{"formula": "SnPb3SSe3", "sg": "I4mm, #107", "xc": "HSE06", "calculated electronic band gap [eV]": 0.2}
{"formula": "Ba4Ni", "sg": "Fdd2", "xc": "PET-OMat-S (machine-learned potential)", "Hill-averaged shear modulus GH [GPa]": 4.22, "modulus of elasticity (Hill average) [GPa]": 11.14, "polycrystalline Poisson's ratio ν (Hill average)": 0.320, "longitudinal wave velocity of the polycrystalline aggregate [km/s]": 2.016, "vt (polycrystal) [km/s]": 1.037, "θD^el [K]": 92.93}